{"formula": "monoclinic ZrTiFe2H2", "sg": "C2/m, monoclinic", "xc": "WC", "calculated E_gap [eV]": 0.0}